* HfSi3O8 (Fmm2, #42), at 1.5 GPa: PBEsol cell parameter a 5.447 Å, b-axis length 12.89 Å, c lattice constant 13.78 Å, theoretical density 2.683 g cm⁻³, ⟨dNN⟩ 1.636 Å, minimum first-shell distance around Si 1.607 Å
* TaAlO4 (Cmmm, #65), at 3 GPa: GW (G0W0 from PBE) calculated band gap Eg 3.55 eV
* Pb2TeSeO6 (Pm, #6): PBE0@PBE calculated band gap Eg 4.31 eV
* TiSi (Cmmm, #65), -0.5% biaxial strain in the (010) plane: PBEsol wavenumber of the lowest-lying optical phonon at the Brillouin zone centre (negative if imaginary) 143.3 1/cm